Pd₈NiPt (No. 65) by DFT (PBEsol) => energy of mixing from Pd4Ni and Pd4Pt in the I4/mmm structure -0.542 meV/atom, Poisson's ratio (Hill average) 0.359, longitudinal speed of sound in a polycrystal 4.820 km/s, transverse speed of sound in a polycrystal 2.259 km/s, elastic Debye temperature 312.4 K